Calculations on Au substituting for Hg (site 1 of 2) in Hg3ZrS2Cl6 (P21/c) (1 in 6) with PBEsol (remark: doubtful) yield a total spin moment per cell of 0.333 μ_B and a largest on-site spin moment of 0.120 μ_B.
With r2SCAN+rVV10, we obtain for the point defect Pb_In in ordered In0.5Ga0.5AlO3 (#160) (1 in 4) (remark: doubtful: the moment doesn't fit the electron count, so bands are partly filled on this k-mesh) a total spin moment per cell of 0.874 μ_B and a largest on-site spin moment of 0.173 μ_B.
With DD-r2SCANH, we obtain for Ga substituting for Si (site 2 of 2) in ZrTiPt2Si2 (P-4m2) (1 in 8) (remark: doubtful) a total spin moment per cell of 0.250 μ_B and a largest on-site spin moment of 0.093 μ_B.
Calculations on Ge substituting for Al (site 2 of 2) in HgAl2S4 (I-4) (1 in 16) with AM05 yield a total spin moment per cell of 0.907 μ_B and a largest on-site spin moment of 0.173 μ_B.
With HSE06, we obtain for the point defect O_N in RhCo3N (#221) (1 in 8) a total spin moment per cell of 54.61 μ_B and a largest on-site spin moment of 2.117 μ_B.
Calculations on F substituting for O (2-fold site) in BaVO3Cl (Pnma) (1 in 24) with PBEsol (remark: doubtful: the cell isn't fully relaxed) yield a total spin moment per cell of 0.999 μ_B and a largest on-site spin moment of 0.419 μ_B.
With r²SCAN, we obtain for the point defect Sb_Te in ordered PbS0.5Se0.25Te0.25 (#99) (1 in 4) (remark: doubtful: the moment doesn't fit the electron count, so bands are partly filled on this k-mesh) a total spin moment per cell of 0.557 μ_B and a largest on-site spin moment of 0.096 μ_B.
With GAM, we obtain for the neutral point defect Pb_Th in Rb2ThPbS4 (#10) (32-atom cell) (remark: doubtful: the moment doesn't fit the electron count, so bands are partly filled on this k-mesh) a total spin moment per cell of 1.407 μ_B and a largest on-site spin moment of 0.129 μ_B.